Compound; Space group; Case; Method; Ionization potential [eV]
AgLi2Br3; C2/m, monoclinic; (010)-oriented surface, 12.0-Å-thick slab; PBE0@PBE; 7.39
TlAs; F-43m; (110) surface, 13.5 Å film; PBEsol; 4.58